Simulation summary

1. Ca3La2 (#166), V_Ca (q = 0) (next to 9 Ca and 3 La), supercell of 35 atoms, under calcium-rich conditions: DFT-HSE06 (remark: doubtful: it includes the strain energy of another functional's geometry) energy of formation 1.23 eV
2. LaY3Ni8 (Cm), neutral Ni vacancy (site 3 of 4), 36-atom cell, from the pure elements: PET-OMat-S (machine-learned potential) energy of formation 1.74 eV
3. Hf4GaSnN2 (#187), Ga_Hf (q = 0) (site 1 of 2), 32 atoms per supercell, pure elements as reference: MACE-MPA-0 (machine-learned potential) energy of formation 2.93 eV
4. K2Sc2As2O (#139), V_As (q = 0), 35 atoms per supercell, pure elements as reference: r2SCAN+rVV10 energy of formation 3.24 eV
5. Sc2GaAl2N5 (Imm2), neutral Al-on-Sc antisite (site 1 of 2), 50-atom cell, from the pure elements: DFT-PBEsol energy of formation 0.31 eV
6. BaPtBiO6 (#149), O_i (q = 0), 27 atoms per supercell, pure elements as reference: WC (remark: doubtful: it includes the strain energy of another functional's geometry) energy of formation 0.53 eV
7. Zr2TiNb3N6 (P3m1), neutral Zr vacancy (site 1 of 2), 48-atom cell, from the pure elements: DFT-HSE06 (remark: doubtful: it includes the strain energy of another functional's geometry) energy of formation 3.38 eV
8. Sc4ZnS2 (#63), V_Zn (q = 0), 28 atoms per supercell, pure elements as reference: DFT-r2SCAN energy of formation 1.70 eV
9. Sr6PtBi2 (#189), V_Sr (q = 0) (11-fold site), 27 atoms per supercell, pure elements as reference: DFT-HSE06 (remark: doubtful: it includes the strain energy of another functional's geometry) energy of formation 1.03 eV
10. Sc2FeS4 (#141), Cu_i (q = 0), 28 atoms per supercell, pure elements as reference: DFT-PBEsol energy of formation 0.12 eV
11. VRuMo2O10 (#75), B_i (q = 0), 28 atoms per supercell, pure elements as reference: DFT-r2SCAN (remark: doubtful) energy of formation -1.41 eV
12. La3AuAl3 (#12), Au_Al (q = 0) (next to 2 Al), 42 atoms per supercell, pure elements as reference: DFT-PBEsol energy of formation -0.64 eV